First-principles data

Calculations on the (11-20) surface of rhombohedral Bi (R-3m) (6.9 Å film) with DFT-LDA yield a computed lowest direct bandgap of 0.300 eV. When bulk Bi (R-3m) is measured, the smallest direct gap is 0.01 eV (0 K, L-point gap of a semimetal, indirect band overlap).
With DFT (PBEsol), we obtain for Sb substituting for Ni in NiO (R-3m) (1 in 14) an a of 2.973 Å, a c of 7.196 Å, a mean dopant–neighbour distance over the 6 closest atoms of 2.258 Å and a lattice volume change on a per-atom basis of 5.000 %.
With HSE06@PBE, we obtain for the point defect N<sub>O</sub> (site 3 of 3) in Ge1 O6 Si2 (C2, no. 5) (4.17% N substitution) (remark: doubtful) a computed largest E<sub>g</sub> near the Fermi energy of 3.066 eV.
Calculations on the (11-20) surface of wurtzite AlAs (P63mc) (8.1 Å film) with DFT (PBE) yield an ionization potential (IP) of 5.51 eV. Measurements on AlAs (F-43m) find an ionisation energy of 6 eV.
With DFT (r2SCAN), we obtain for ordered Hf<sub>0.2</sub>Ti<sub>0.8</sub>N (R-3m, no. 166) an a of 3.044 Å and a c of 37.12 Å.
Calculations on a neutral Se-on-Ge antisite in a sheet of GeSb2Se4 (28-atom cell) with rev-vdW-DF2 yield a z<sub>max</sub> − z<sub>min</sub> of the atomic positions of 10.60 Å, an average nearest-neighbor outward relaxation at the defect site of 0.290 Å and a maximum host-atom displacement of 0.300 Å.
With DFT (PBEsol), we obtain for ZnCdSn2As2P2 (P1) (remark: doubtful: the gap is so narrow that the bands may be crossed or inverted) a computed E<sub>gap</sub> of 0.14 eV.
Calculations on the point defect V<sub>Te</sub><sup>×</sup> (site 1 of 2) in Ir1 Se1 Te1 (R3, no. 146) (supercell of 24 atoms) with DFT (PBE) yield a density of electronic states g(E) within roughly 0.4 eV on either side of the Fermi level of 0.570 states/eV per atom.
With DFT (r2SCAN), we obtain for a (110)-oriented slab of HgSe (mercury selenide) (about 9 Å thick, with sulfur in place of the outermost selenium) an E<sub>vac</sub> − E<sub>CBM</sub> of 4.88 eV.
With PBE+rVV10L, we obtain for Pd1 Si2 Ti1 (P2<sub>1</sub>/m, no. 11) (remark: doubtful: it includes the strain energy of another functional's geometry) a formation enthalpy of -0.51 eV/atom.
Calculations on the point defect P<sub>Ge</sub> in ordered Si<sub>0.875</sub>Ge<sub>0.125</sub> (P-43m, no. 215) (1 out of 4) with hybrid DFT (HSE06) (remark: doubtful) yield a total spin magnetic moment of the cell of 0.248 μ_B and a highest spin magnetic moment among all atomic sites of 0.002 μ_B.
With DFT (r2SCAN), we obtain for the point defect Pd<sub>Pt</sub><sup>×</sup> (site 2 of 2) in Ni1 Pd2 Pt1 Si4 (Pm, no. 6) (supercell of 32 atoms) a density of electronic states g(E) within roughly 0.4 eV on either side of the Fermi level of 0.263 states/eV per atom.
With DFT (PBE), we obtain for a (0001)-oriented surface of A-type yttrium oxide (film thickness 5.9 Å) an ionization potential (IP) of 6.34 eV.
With HSE06@PBE, we obtain for a (001)-oriented surface of alpha-cristobalite silica (film thickness 5.3 Å) an ionization potential (IP) of 9.15 eV. Experiment gives SiO2 (amorphous) an ionisation energy of 9.4 eV.
Calculations on the (11-20) surface of MgZn4S5 (R3m) (3.9 Å film) with DFT (PBE) yield an ionization potential (IP) of 6.32 eV.
With DFT (PBEsol), we obtain for Ag substituting for Au in LaAu (Cmcm) (under -0.5% of biaxial strain in the (001) plane, 1 in 12) a substitutional energy of 1.11 eV.